First-principles data

r²SCANh run on cubic Sr16Ge15MoO48 (Fm-3m, No. 225) finished: enthalpy of formation = -2.46 eV/atom
HSE06 run on tetragonal BeCd3S4 (I-42m, No. 121), anion: S finished: ΔE_hydrolysis (to H2S) = -1.18 eV per H₂O
r2SCAN run on Ni6CuZn3 (P21/m) finished: B0 = 181 GPa
HSE06 run on monoclinic V8RuIn7O32 (C2/m, No. 12) (remark: the magnetic order is undecided) finished: largest atom-resolved magnetic moment = 0.64 Bohr magnetons, spontaneous magnetization = 0.02 T